{"formula": "RbAgH2Br4", "sg": "I222, orthorhombic", "xc": "r2SCAN meta-GGA", "mean electron mass [electron masses]": 0.39}
{"formula": "LuScAu2O6", "sg": "P2/m, monoclinic", "case": "(100) in-plane biaxial strain of +3%", "xc": "r2SCAN+SOC", "energy relative to the unstrained cell [meV/atom]": 25.80, "mean in-plane stress, positive in tension [GPa]": 9.846}
{"formula": "YZn3InO6", "sg": "R3m, rhombohedral", "case": "with the lattice vectors of ScZn3InO6", "xc": "HSE06 hybrid DFT", "computed band gap [eV]": 2.03}
{"formula": "In3AlN2As2", "sg": "R3m, rhombohedral", "xc": "r2SCAN meta-GGA", "lowest optical phonon at the zone centre (negative if imaginary) [cm⁻¹]": 44.48}
{"formula": "Li2AgPSe2S2", "sg": "Fmm2, orthorhombic", "xc": "GGA-PBEsol", "static permittivity": 8.7}
{"formula": "AuCuIn2Te4", "sg": "I-42m, tetragonal", "xc": "GGA-PBEsol", "bulk modulus [GPa]": 51}
{"formula": "BaMg2Cu2", "sg": "I4/mmm, tetragonal", "case": "+0.75% [001] uniaxial strain", "xc": "SG4", "volume [Å³ per atom]": 22.9}
{"formula": "KRb2Cu3P2", "sg": "R-3m, rhombohedral", "xc": "r2SCAN+D3(BJ)-ATM", "volume [Å³ per atom]": 24.6}
{"formula": "CuGa3As2Te2", "sg": "P-4m2, tetragonal", "case": "under biaxial strain of +1% in the (110) plane, other dimensions fixed", "xc": "evGW0@r2SCAN", "computed band gap [eV]": 0.58}
{"formula": "TaCr2Mn", "sg": "F-43m", "xc": "N12", "lowest optical phonon at the zone centre (negative if imaginary) [cm⁻¹]": 234.7}
{"formula": "BaCu2InS4", "sg": "I222, orthorhombic", "xc": "r2SCAN meta-GGA", "density of states within about 0.2 eV of the Fermi level [states/eV per atom]": 0.417}
{"formula": "GdCoGe3", "sg": "Fmm2, orthorhombic", "xc": "HSE06 hybrid DFT", "density of states within about 0.4 eV of the Fermi level [states/eV per atom]": 0.241, "spin polarisation near the Fermi level [%]": -0.29, "largest spin moment on one atom [μB]": 7.106}